First-principles data

NbNi4Al (F-43m); HSE06; computed band gap Eg 0.00 eV
SrMgS2O8 (R-3); PBEsol+D3(BJ); electron effective mass 0.48 m_e